First-principles data

At the MACE-MPA-0 (machine-learned potential) level, tetragonal Co8W3Ti in P-4m2 shows a volume of 12.1 Å³ per atom.